{"formula": "Ga5Al2Sb7", "sg": "R3m", "case": "neutral Ga vacancy defect (site 4 of 5), supercell of 42 atoms", "xc": "r2SCAN", "remark": "doubtful", "total spin moment ms of the cell [Bohr magnetons]": 1}
{"formula": "CsKCdSn", "sg": "Amm2", "case": "neutral Cs vacancy defect, supercell of 32 atoms", "xc": "PBEsol+D3", "remark": "doubtful: the moment doesn't fit the electron count, so bands are partly filled on this k-mesh", "total spin moment ms of the cell [Bohr magnetons]": 0.741, "largest single-site spin moment (m_max) [Bohr magnetons]": 0.192}
{"formula": "Fe9PtPdNi", "sg": "Amm2", "case": "neutral interstitial N, supercell of 24 atoms", "xc": "HSE06", "total spin moment ms of the cell [Bohr magnetons]": 57.47, "largest single-site spin moment (m_max) [Bohr magnetons]": 3.226}
{"formula": "6H-SiC", "sg": "P63mc", "case": "Mo substituting for Si (site 3 of 3), 1 in 24", "xc": "mBEEF", "total spin moment ms of the cell [Bohr magnetons]": 2, "largest single-site spin moment (m_max) [Bohr magnetons]": 1.599}